| Formula | Symmetry | Case | Functional | Result |
|---|---|---|---|---|
| Hf<sub>3</sub>TiCN<sub>3</sub> | #221 | - | PBEsol+DMFT | largest lasting moment of a d shell in the paramagnet 0.212 μB; largest instantaneous moment of a d shell 1.472 μB; mass enhancement of the quasiparticles 1.183 |
| TiReSeTe3 | P3m1 | on the lattice of TiZrSeTe3 | PBEsol+DMFT | largest lasting moment of a d shell in the paramagnet 0.153 μB; largest instantaneous moment of a d shell 1.521 μB; mass enhancement of the quasiparticles 1.056 |
| ordered W<sub>0.5</sub>Mo<sub>0.5</sub>Si | #44 | - | PBEsol+DMFT | largest lasting moment of a d shell in the paramagnet 0.021 μB; largest instantaneous moment of a d shell 1.709 μB; mass enhancement of the quasiparticles 1.052 |
| Ti<sub>3</sub>CuN<sub>2</sub> | #194 | - | PBEsol+DMFT | largest lasting moment of a d shell in the paramagnet 0.127 μB; largest instantaneous moment of a d shell 1.512 μB; mass enhancement of the quasiparticles 1.167 |
| SrZrCo<sub>2</sub> | #123 | - | PBEsol+DMFT | largest lasting moment of a d shell in the paramagnet 0.462 μB; largest instantaneous moment of a d shell 1.456 μB; mass enhancement of the quasiparticles 1.892 |
| NbTi3 | I4/mmm | - | PBEsol+DMFT | largest lasting moment of a d shell in the paramagnet 0.264 μB; largest instantaneous moment of a d shell 1.780 μB; mass enhancement of the quasiparticles 1.238 |
| VTiCN | R3m | at 2.5 GPa | PBEsol+DMFT | largest lasting moment of a d shell in the paramagnet 0.191 μB; largest instantaneous moment of a d shell 1.754 μB; mass enhancement of the quasiparticles 1.251 |
| Ti2Ru3PtAl2 | I-4m2 | - | PBEsol+DMFT | largest lasting moment of a d shell in the paramagnet 0.040 μB; largest instantaneous moment of a d shell 1.526 μB |
| NbWCN | #31 | - | PBEsol+DMFT | largest lasting moment of a d shell in the paramagnet 0.063 μB; largest instantaneous moment of a d shell 1.617 μB; mass enhancement of the quasiparticles 1.025 |
| Co3InN | Pm-3m | - | PBEsol+DMFT | largest lasting moment of a d shell in the paramagnet 0.508 μB; largest instantaneous moment of a d shell 1.481 μB; mass enhancement of the quasiparticles 2.041 |
| NbW<sub>2</sub>AlN<sub>4</sub> | #156 | - | PBEsol+DMFT | largest lasting moment of a d shell in the paramagnet 0.055 μB; largest instantaneous moment of a d shell 1.623 μB; mass enhancement of the quasiparticles 1.021 |
| V<sub>2</sub>In<sub>2</sub>N | #166 | - | PBEsol+DMFT | largest lasting moment of a d shell in the paramagnet 0.238 μB; largest instantaneous moment of a d shell 1.822 μB; mass enhancement of the quasiparticles 1.273 |